Computed values

(112̄0)-oriented WC-type niobium nitride surface, 5.9 Å thin film; DFT-PBE; work function 4.03 eV; vs measured: NbN (phase not stated): work function 3.92 eV
(112̄0)-oriented WSiC₂ surface [R3m, rhombohedral], 7.7 Å thin film; WC; work function 4.55 eV